Calculated properties

V_O near the interface of HfO2/SiO2 on Si0.75Ge0.25(001) pseudomorphically strained to Si (1.2 Å into the amorphous SiO2 from interface 1, the upper (001) face of Si0.75Ge0.25 against SiO2, total charge 0, reaction: Si-Si + H2O → Si-OH + H-Si) was studied in HISS (remark: one path at one site in one model; may include a change elsewhere in the stack; not checked against measurements), where its energy of the initial state relative to the neutral site alone and H2O in the gas equals -0.11 eV, its energy of the transition state relative to the neutral site alone and H2O in the gas equals 0.37 eV and its energy of the final state relative to the neutral site alone and H2O in the gas equals -2.62 eV.
Within r2SCAN meta-GGA, near-interfacial oxygen vacancy in the GeO2/Ge(001) system (5.1 Å into the amorphous GeO2 from interface 2, total charge 0, reaction: Ge-Ge + H2O → Ge-OH + H-Ge) (remark: one path at one site in one model; may include a change elsewhere in the stack; not checked against measurements) is found to have an energy of the initial state relative to the neutral site alone and H2O in the gas of -0.55 eV and an energy of the final state relative to the neutral site alone and H2O in the gas of -1.17 eV.
Within r2SCAN meta-GGA, an O vacancy near the interface of HfO2/SiO2 on Si(001) (model 2) (0.5 Å into the amorphous SiO2 from interface 1, the upper (001) face of Si against SiO2, total charge 0, reaction: Si-Si + H2O → Si-OH + H-Si) (remark: one path at one site in one model; the bonds that change differ from those named; not checked against measurements) is found to have an energy of the initial state relative to the neutral site alone and H2O in the gas of -0.40 eV, an energy of the transition state relative to the neutral site alone and H2O in the gas of 2.05 eV and an energy of the final state relative to the neutral site alone and H2O in the gas of -0.34 eV.
Within HISS, a regular Si-N bond near the Si4O5N2/Si(001) interface (0.9 Å into the Si from interface 1, total charge 0, reaction: Si-N + H2O → Si-OH + H-N) (remark: one path at one site in one model; the bonds that change differ from those named; not checked against measurements) is found to have an energy of the initial state relative to the neutral site alone and H2O in the gas of -0.25 eV, an energy of the transition state relative to the neutral site alone and H2O in the gas of 3.73 eV and an energy of the final state relative to the neutral site alone and H2O in the gas of 1.19 eV.
Within HISS, an O vacancy near the interface of SiO2 on the polar faces of 4H-SiC (5.6 Å into the amorphous SiO2 from interface 2, the C face, (000-1), of 4H-SiC against SiO2, total charge 0, reaction: Si-Si + H2O → Si-OH + H-Si) (remark: one path at one site in one model; an end point may not be fully relaxed; not checked against measurements) is found to have an energy of the initial state relative to the neutral site alone and H2O in the gas of -0.02 eV, an energy of the transition state relative to the neutral site alone and H2O in the gas of 1.94 eV and an energy of the final state relative to the neutral site alone and H2O in the gas of -1.37 eV.